When LiB₆C (Amm2, orthorhombic) is calculated with r²SCAN, the shear modulus is 176 GPa and the Young's modulus of elasticity is 406 GPa.
When GdBi₂₃Se₃₀S₆ (Cm, monoclinic) is calculated with r2SCAN+rVV10, the shear modulus is 16 GPa and the Young's modulus of elasticity is 41 GPa.